First-principles data

* formation of RuCl3 and CH3Cl from RuCl4 and CH3 via gas-phase abstraction: ωB97M-V//ωB97X-D3(BJ) (remark: this method missed its lab check on activation energies; a ground state's spin is unsure) activation enthalpy at 298 K relative to the separated reactants on the doublet surface -33.9 kJ/mol
* clean Co(0001), band of the symmetric Co-Cl stretch of Cl bonded to three Co (mixed with the motion of the slab's own bonds; one mode per cell) at the reacting site after the step MoO2Cl2 → MoO2Cl* + Cl*, supercell cross-section 0.8 nm²: r2SCAN+rVV10 (remark: such values missed their lab check in r2SCAN+rVV10; the product may have lower forms) wave number (harmonic) 313 cm^-1